Calculated properties

| Crystal | Symmetry | Case | Theory | Result |
|---|---|---|---|---|
| hcp Fe | P63/mmc | +3.6% shear strain between [11-20] and [1-100] | WC | density of states within about 0.2 eV of the Fermi level 1.181 states/eV per atom; mean Fermi velocity 3.674 10⁵ m/s; energy relative to the unstrained cell 8.254 meV/atom; shear stress 7.340 GPa |
| C11b AlCr2 | - | +1.5% [001] uniaxial strain | r2SCAN | calculated band gap 0.00 eV |
| HfNiSi4Zr2 | Pm, monoclinic | biaxially strained by -0.75% in the (010) plane | r2SCAN | density of states within about 0.2 eV of the Fermi level 0.493 states/eV per atom; energy relative to the unstrained cell 1.038 meV/atom; mean in-plane stress, positive in tension -1.355 GPa |
| Cl6Cs2NaTi | Fm-3m, cubic | under 3 GPa | SOGGA11 | spin polarisation near the Fermi level 100 %; largest spin moment on one atom 0.880 μB |